Computed values

## IGZO (P2/m), silver substituting for gallium (Ag_Ga), Ga and Zn ordered in rows, charge +1, spin 1/2, about Cs symmetry
r2SCAN on HSE06 geometries results
total spin-up minus spin-down population of the Ag atoms: 0.15 electrons
total spin-up minus spin-down population of the Ga atoms: -0.01 electrons
total spin-up minus spin-down population of the In atoms: 0.00 electrons
total spin-up minus spin-down population of the O atoms: 0.80 electrons
total spin-up minus spin-down population of the Zn atoms: 0.06 electrons